Simulation summary

Within r2SCAN+rVV10, diamond cubic tin is found to have a bulk modulus of 45 GPa. Measurements on it find a bulk modulus of 42.5 GPa (semiconducting form).